r²SCAN predicts that tetragonal MgZr2Pt9 (space group #123) has a unit cell dimension a of 4.001 Å, a cell length c of 11.91 Å, a volumetric mass density of 17.10 g/cm³, a mean nearest-neighbour distance of 2.803 Å, a shortest center-to-vertex distance in the Zr coordination polyhedron of 2.789 Å and a d_max from Zr to its first coordination shell of 2.870 Å.